First-principles data

Within MACE-MPA-0 (machine-learned potential), Pb4S3Se2Sn (No. 139) ((110) plane strained biaxially by +2.4%) is found to have a strain energy E_s of 10.43 meV per atom and an avg. in-plane stress (+ = tension) of 2.259 GPa. Within r²SCAN+rVV10, Bi4InSe7 (No. 164) ((0001) plane strained biaxially by -1%) is found to have a strain energy E_s of 0.944 meV per atom and an avg. in-plane stress (+ = tension) of -0.622 GPa. Within PET-OMAD-S (machine-learned potential), Al3As6BGa2 (No. 8) ((010) plane strained biaxially by +2.4%) is found to have a strain energy E_s of 11.47 meV per atom and an avg. in-plane stress (+ = tension) of 3.535 GPa. Cd3SSe3Zn (No. 156) (+0.75% uniaxial deformation along [1-100]) was studied in PBEsol, where its strain energy E_s equals 0.158 meV per atom and its applied uniaxial stress (σ > 0 for tension) equals 0.330 GPa. Within LDA, Cu2CdGeTe4 (I-42m) (+2.4% biaxial strain in the (001) plane) is found to have a strain energy E_s of 5.847 meV per atom and an avg. in-plane stress (+ = tension) of 1.433 GPa. Ba5S6Sn (No. 12) ((100) plane strained biaxially by -1.5%) was studied in r2SCAN, where its strain energy E_s equals 3.408 meV per atom and its avg. in-plane stress (+ = tension) equals -1.091 GPa. Within PBEsol, Cd5Hg2Te7 (R3m) (+3% biaxial strain in the (0001) plane) is found to have a strain energy E_s of 12.94 meV per atom and an avg. in-plane stress (+ = tension) of 2.037 GPa. CoNi6Sb (No. 123) (+1% (110) biaxial strain, out-of-plane dimension fixed) was studied in PET-OMat-S (machine-learned potential), where its strain energy E_s equals 2.870 meV per atom and its avg. in-plane stress (+ = tension) equals 3.763 GPa. Within MACE-MPA-0 (machine-learned potential), TiAu4 (Pnma) (+0.75% biaxial strain in the (001) plane) is found to have a strain energy E_s of 1.289 meV per atom and an avg. in-plane stress (+ = tension) of 1.576 GPa. N2ScY (No. 12) (-1.5% uniaxial deformation along [010]) was studied in PBEsol, where its strain energy E_s equals 3.072 meV per atom and its applied uniaxial stress (σ > 0 for tension) equals -5.075 GPa. A freestanding sheet of Mo2ReS8W (+1% uniaxial strain along the shortest lattice vector) was studied in PET-MAD-S 1.6 (machine-learned potential), where its strain energy E_s equals 1.104 meV per atom and its uniaxial stress (tension positive) equals 1.160 N/m. Within PET-OMat-S (machine-learned potential), IGZO (InGaZnO4) (No. 160) (+3% (11-20) biaxial strain, out-of-plane dimension fixed) is found to have a strain energy E_s of 21.73 meV per atom and an avg. in-plane stress (+ = tension) of 8.927 GPa. Au2Co3Mn2NNi (No. 42) ((001) plane strained biaxially by -0.75%) was studied in MACE-MPA-0 (machine-learned potential), where its strain energy E_s equals 0.993 meV per atom and its avg. in-plane stress (+ = tension) equals -1.725 GPa. Within PBEsol, D03 Fe3Ge ((110) plane strained biaxially by -1%) (remark: doubtful) is found to have a strain energy E_s of 3.016 meV per atom. Within MACE-MPA-0 (machine-learned potential), ψ-Au3In2 ((10-10) plane strained biaxially by +0.8%) is found to have a strain energy E_s of 0.109 meV per atom and an avg. in-plane stress (+ = tension) of 0.115 GPa. Hg2MgTe4Zn (No. 121) ((001) plane strained biaxially by +1%) was studied in r2SCAN, where its strain energy E_s equals 0.868 meV per atom and its avg. in-plane stress (+ = tension) equals 0.429 GPa. Co2GaZr Heusler alloy (+2% (001) biaxial strain, out-of-plane dimension fixed) was studied in PET-OMat-S (machine-learned potential), where its strain energy E_s equals 11.46 meV per atom and its avg. in-plane stress (+ = tension) equals 6.251 GPa. Within PET-OMAD-S (machine-learned potential), Ge3Si2C (P3m1) (-1.5% uniaxial strain along [0001]) is found to have a strain energy E_s of 2.452 meV per atom and an applied uniaxial stress (σ > 0 for tension) of -2.985 GPa. MnTiW (No. 107) (+2% (110) biaxial strain, out-of-plane dimension fixed) was studied in mBEEF (remark: doubtful: the reference from which the result counts may be unsound), where its strain energy E_s equals 16.81 meV per atom and its avg. in-plane stress (+ = tension) equals 11.38 GPa. Au2Cu2Ni5 (No. 71) ((001) plane strained biaxially by -2%) was studied in EAM (force field), where its strain energy E_s equals 6.721 meV per atom and its avg. in-plane stress (+ = tension) equals -4.432 GPa. Within EAM (force field), Co4CuPt5 (No. 123) ((001) plane strained biaxially by +3%) is found to have a strain energy E_s of 10.05 meV per atom and an avg. in-plane stress (+ = tension) of 3.926 GPa. Ca3MgMo4O16 (No. 5) (strained +1.5% in shear between [001] and [010]) was studied in r2SCAN, where its strain energy E_s equals -0.327 meV per atom and its τ_shear equals -0.384 GPa. GaNaTe2 (No. 115) ((001) plane strained biaxially by +1%) was studied in vdW-DF-C09, where its strain energy E_s equals 0.869 meV per atom and its avg. in-plane stress (+ = tension) equals 0.408 GPa. Within MACE-MPA-0 (machine-learned potential), chalcopyrite CdSnAs2 (I-42d) (+1% uniaxial strain along [100]) is found to have a strain energy E_s of 0.237 meV per atom and an applied uniaxial stress (σ > 0 for tension) of 0.260 GPa.